Computed values

We ran HSE06 on r2SCAN geometries on a Zn atom (neighbours O at 1.90, 1.96, 1.98 and 2.05 Å; nearest metal Zn at 3.07 Å; 2.46 Å from the defect) at interstitial H (charge +1; as a hydroxyl; nearest metals Zn at 2.5 Å, Zn at 2.5 Å, In at 2.8 Å, Zn at 3.4 Å and In at 3.5 Å) in low-density amorphous structure of InGaZnO4 at 5.53 grams per cubic centimetre (remark: such values missed their lab check; a learned potential made the glass) and found that its ⁶⁷Zn C_Q is -19.5 MHz and its quadrupole asymmetry parameter η is 0.18.